* Sb6S4Te5 (Cm): mBEEF calculated smallest valence-to-conduction band gap at the same k-point 0.583 eV
* ordered Sn0.3125Ge0.125Si0.5625 (P1), neutral Si-on-Ge antisite (Si_Ge) (next to 1 Ge, 1 Si and 2 Sn), 32-atom simulation cell, with respect to the elemental phases: SG4 (remark: doubtful: it includes the strain energy of another functional's geometry) formation energy E_f 0.1 eV
* CaTi3Bi4 (Fmmm): r²SCAN mean density of states in a window of roughly ±0.4 eV centred on EF 0.454 states/eV per atom
* GaNi2Pt (I-4m2): TASK mean density of states in a window of roughly ±0.2 eV centred on EF 1.186 states/eV per atom, avg. Fermi velocity vF 2.334 10⁵ m/s